Simulation summary

compound	space group	case	theory	remark	result
three-coordinated Si dangling-bond site (all three neighbours Si) near the interface of HfO2/SiO2 on a Si(001) substrate	-	0.6 Å into the Si from interface 4, the lower (001) face of Si against SiO2, total charge 0, reaction: Si• + HF → Si-F + H	HSE06 + transition-state theory with a kT/h prefactor	one path at one site in one model; the released atom ends up bonded, not free; the reactants have a lower arrangement; not checked against measurements	log₁₀ of the forward reaction rate (s⁻¹) including zero-point energy at 125 °C -2.2; log₁₀ of the forward reaction rate (s⁻¹) including zero-point energy at 400 °C 4.2
cubic rhodium metal	Fm-3m	molybdenum impurity atoms dissolved	RPBE on r2SCAN geometries	the same calculation in r2SCAN missed its lab check on differences between solutes; this route is in doubt	equilibrium activation enthalpy of vacancy-assisted diffusion, with its most stable site as the zero of energy 3.67 eV